With r2SCAN+rVV10, we obtain for a C atom (bonded to 3 H and N; one of 8 alike) of intact adsorbed Sn(NMe2)4 on p(2×1)-O/Mo(110) (0.5 ML, threefold hollow) (adsorbed at a surface density of 0.89 × 10¹⁴ per cm²) a shortest C–H bond length of 1.09 Å, a maximum bond distance r_max(C–H) of 1.10 Å, a bond distance R(C–N) of 1.45 Å and a z coordinate relative to the highest non-hydrogen atom of the slab without adsorbate of 4.5 Å. Calculations on an O vacancy near the interface of SiO2 on Si(001) (1.3 Å into the amorphous SiO2 from interface 1, total charge +1, reaction: Si-H-Si → Si-Si + H on a nearby anion) with HSE06 (remark: one path at one site in one model; not checked against measurements) yield a forward barrier height of 2.27 eV. With HSE06, we obtain for Fe at a substitutional site (Fe_Si) in Si (charge 0, spin 2, about Cs symmetry, nucleus: Si with 3 Si at 2.33 to 2.37 Å and 1 Fe at 2.39 Å, 2.39 Å from the atom with the most spin, mean of 2 alike) (remark: the isotropic part lacks core polarization) a smallest-magnitude principal value of the ²⁹Si hyperfine tensor of -2.43 MHz, an intermediate-magnitude principal value of the ²⁹Si hyperfine tensor of -3.10 MHz and a largest-magnitude principal value of the ²⁹Si hyperfine tensor of -9.64 MHz. With r2SCAN+rVV10//rev-vdW-DF2, we obtain for AlBr* + H* → Al* + HBr* on the W(110) surface (remark: the same calculation in rev-vdW-DF2 missed its lab check; probably too high; no saddle, and the path may rise further) a forward barrier on the proposed reaction coordinate, measured from the reactants adsorbed apart from each other of 2.50 eV. Calculations on a Cu atom occupying a Ti lattice site (Cu_Ti) in tetragonal SrTiO3 (charge -2, spin 1/2, about C1 symmetry, nucleus: Cu with 6 O at 1.98 to 2.11 Å, part of the defect and with the most spin) with r2SCAN on HSE06 geometries (remark: transition-metal guests' couplings missed their lab check; much of the isotropic part may be the PAW potential's error; some of the distortion may be the host's own; the orbital term is left out, and may be large) yield a copper-63 isotropic hyperfine parameter of -202 MHz. With r2SCAN ΔSCF, we obtain for a Ga atom (neighbours O at 1.82, 1.83 and 1.85 Å; H at 1.67 Å; nearest metal Zn at 2.97 Å; 1.67 Å from the defect) at an O vacancy holding one H (charge -1; as H on metal; the missing O was bonded to 1 Ga and 2 Zn; nearest metals Ga at 1.8 Å, Zn at 2.0 Å, Zn at 2.6 Å, Zn at 3.2 Å and Zn at 3.7 Å) in amorphous In-Ga-Zn oxide (In:Ga:Zn = 1:1:2) (remark: not checked against measurements; a learned potential made the glass; it may ionize in a larger cell; metals trap two of the electrons, and in HSE06 such forms are almost never as stable as charge +1; includes a lasting rearrangement of the glass; without the cell's charged background, about 0.2 eV higher per unit of positive charge) a Ga 2p binding energy relative to the average for gallium in the defect-free film of 0.35 eV. Calculations on an O atom (bonded to 2 In and 1 Ga; to 3 In and 1 Ga without the defect; 2.21 Å from the defect) at interstitial H (charge +1; as a hydroxyl; nearest metals In at 2.6 Å, In at 2.7 Å, In at 2.7 Å, In at 3.0 Å and Ga at 3.0 Å) in amorphous indium gallium oxide with an atomic In:Ga ratio of 1:1 with LAK on r2SCAN geometries (remark: such values missed their lab check; a learned potential made the glass; includes a lasting rearrangement of the glass) yield a ¹⁷O QCC (C_Q) of 3.89 MHz. With r2SCAN, we obtain for an O atom (bonded to 1 In, 1 Ga and 2 Zn; 2.92 Å from the defect) at interstitial H (charge +1; as a hydroxyl; nearest metals Ga at 2.5 Å, Zn at 2.6 Å, In at 2.8 Å, In at 2.8 Å and In at 3.0 Å) in amorphous In-Ga-Zn oxide (In:Ga:Zn = 2:2:1) (remark: not checked against measurements; a learned potential made the glass; without the cell's charged background, about 0.2 eV higher per unit of positive charge; with the core hole its sign may differ) an O 1s XPS binding energy shift (initial-state approximation) referenced to the mean of all O sites in the defect-free film of 0.22 eV and an initial-state ΔBE(O 1s) vs. the same atom without the defect of 0.09 eV. Calculations on the etch step *PtF4 + *F → PtF5(g) (the Pt is an adatom, and takes F from the terrace) on Pt(111) with 3.7 F per nm² on its terrace (1.07 nm² cell) with RPBE//r2SCAN+rVV10 (remark: not checked against measurements; its electronic state is in doubt; other bonds change too; the open-shell product is less sure) yield a maximum energy climb along the path through desorption, from any state to a later one of 1.80 eV. Calculations on interstitial Cl in CoSi2 (Fm-3m) with r2SCAN (remark: a host atom left its site as it relaxed; may depend on the cell's size) yield a defect relaxation volume (192-site supercell) of 23.9 Å3, a separation between the defect atom and its nearest Co neighbour of 2.02 Å and a Bader net charge of the chlorine atom forming the defect of -1.03 e. Calculations on polar orthorhombic (Pca21) Hf0.5Zr0.5O2 with Al on 6.25% of the cation sites and compensating vacancies on 1.56% of the O sites ((001) film at -2% biaxial strain, one quasi-random Hf15Zr15Al2O63 cell, uniform polarization reversal with the polar and spacer layers swapping roles) with r2SCAN (remark: the same calculation in r2SCAN+rVV10 missed its lab check; real films switch at far lower fields) yield a forward-switching intrinsic Ec, from the steepest gradient of the energy–polarization path of 9.3 MV/cm and a homogeneous-switching coercive field from the path's steepest slope, backward of 4.9 MV/cm. Calculations on an O atom (bonded to 1 In, 1 Ga and 1 Zn at 1.79 to 2.07 Å) in amorphous InGaZnO4 (cooled at 270 K/ps) (defect-free, quenched sample 1) with r2SCAN with semicore states (remark: such values missed their lab check; a learned potential made the glass) yield a ¹⁷O QCC (C_Q) of 4.95 MHz. With rev-vdW-DF2 with spin-orbit coupling, we obtain for a 0°-aligned H-MoTe2 homobilayer with the top layer's anions over the bottom layer's cations (AbA BcB) (layers pressed together at 0.5 GPa, registry given from bottom to top, anions as capital letters) (remark: not checked against measurements) a valence band edge Ev(K) relative to the vacuum above the top surface of -4.959 eV, a VBM weight on layer 1 from the bottom of 2 %, a VBM weight on layer 2 from the bottom of 98 %, a conduction band minimum at 0.60 of the way along Γ–K relative to the top vacuum level of -4.063 eV, a layer 1 character of the conduction-band minimum (bottom layer = 1) of 61 % and a layer 2 character of the conduction-band minimum (bottom layer = 1) of 39 %. With RPBE//rev-vdW-DF2, we obtain for the reaction SiF3* → SiF2* + F* on Si-terminated PtSi(011) (axes b < a < c) an intrinsic activation energy of the surface step, from the adsorbed reactant of 0.92 eV. Calculations on the conversion of adsorbed RhF6 and adsorbed AlI3 into adsorbed RhF5 and adsorbed AlFI3 on Al/Rh-terminated RhAl(110) with harmonic transition-state theory on rev-vdW-DF2 (remark: this method missed its lab check on barriers; an adsorbate has partly split; no saddle, as the path falls straight to the products; further bonds break past the saddle) yield a log10 of the backward rate constant in site⁻¹ s⁻¹ at 300 °C and unit coverages of -26.3. Calculations on the gas-phase reaction AlCl2(OMe) → AlCl2 + OMe with ωB97M(2)//PBE0-D3(BJ) (remark: not checked against measurements) yield a bond dissociation enthalpy at 298 K of 469.2 kJ mol⁻¹. With r2SCAN with HSE06 band edges, we obtain for interstitial C in HfO2 (P42/nmc) (remark: a lower state may be missing; the host's gap may be too narrow) an E(4+/2+) - E_VBM of 3.41 eV, an E_CBM - E(4+/2+) of 2.95 eV, an E(2+/0) - E_VBM of 3.96 eV and an E_CBM - E(2+/0) of 2.41 eV. With ωB97M-V/SMD//B3LYP-D4, we obtain for the aqueous cleavage of the Si-N bond of Si(OH)3-NH2 (a cluster model of silicon nitride) by OH⁻ (no further explicit waters, etchant at 1 mol/L, associative path) (remark: this method missed its lab check; with so few waters the separated reactants lie too high, so the etchant seems too reactive; ωB97M-V's Si-N barriers are far below those from measured etch rates) a gas-phase electronic contribution to the activation free energy at 25 °C of 165.1 kJ mol⁻¹, an implicit-solvent correction to the activation free energy at 25 °C of -95.2 kJ mol⁻¹, a ΔZPE term of the free-energy barrier ΔG‡ at 25 °C of 8.5 kJ mol⁻¹, a finite-temperature enthalpy correction to the Gibbs free energy barrier (without ZPVE) at 25 °C of -4.8 kJ mol⁻¹ and a contribution of the entropy of activation to ΔG‡ at 25 °C (−TΔS‡) of 11.5 kJ mol⁻¹. Calculations on the N_O defect in a-In-Zn-O (In/Zn = 2/1) (O site, first-shell In at 2.07, 2.15, 2.23 and 2.52 Å in the undefected cell) with HISS (remark: a learned potential made the glass; not checked against measurements, and a related check on crystals missed; one site in one model) yield an energy of the oxygen vacancy filling reaction with half a molecule of N2 (defect charge 0 unfilled and -1 filled, Fermi level at the conduction band minimum, negative if favoured) of 1.02 eV and an energy of the oxygen vacancy filling reaction with half a molecule of N2 (defect charge +2 unfilled and -1 filled, Fermi level at the conduction band minimum, negative if favoured) of -0.05 eV. Calculations on a full inhibitor layer of (dimethylamino)dimethyl(3,3,3-trifluoropropyl)silane (bound by SiMe2(C2H4CF3)(NMe2) + H* → SiC5H10F3* + C2H7N) on amorphous Al2O3 with 7.2 OH/nm² (1.11 nm² supercell, coverage of 1.8 molecules/nm²) with r2SCAN+rVV10 (remark: this method missed its lab check on layers' densities and losses; one patch of a glass that a learned potential made; the slab has a lower form) yield a total reaction energy of the layer divided by its number of molecules of -1.33 eV and a ΔE_rxn for re-adsorbing the most weakly bound molecule of -1.35 eV. With ωB97M-V//ωB97X-D3(BJ), we obtain for gas-phase CFClBrI fragmenting into CClBrI and atomic fluorine (remark: not checked against measurements) a bond cleavage energy at 0 K of 4.44 eV. With ωB97M-V//ωB97X-D3(BJ), we obtain for the gas-phase fragmentation of the BeS anion to S⁻ and neutral Be (remark: not checked against measurements) a dissociation energy D_0 of 3.38 eV. Calculations on the reaction [C2H3O2]* + MoOCl4 → Cl* + [C2H3O2]MoOCl3* at a full inhibitor layer of acetic acid (bound by AcOH → C2H3O2* + ½ H2; 5.6 per nm²) on bare TiN(100) (1.78 nm² cell) with r2SCAN+rVV10 (remark: not checked against measurements; an unconfirmed saddle) yield a transition-state energy relative to the separated reactants of -0.05 eV. Calculations on an O atom (bonded to 2 Ga and 1 Zn; 3.29 Å from the defect) at interstitial H (charge +1; as a hydroxyl; nearest metals Zn at 2.4 Å, Zn at 2.5 Å, Ga at 2.6 Å, Zn at 2.7 Å and In at 2.7 Å) in amorphous mixed oxide of indium, gallium and zinc in the atomic proportions 1:3:2 with LAK on r2SCAN geometries (remark: such values missed their lab check; a learned potential made the glass; the sign means little, as η is near 1) yield a ¹⁷O QCC (C_Q) of -4.80 MHz.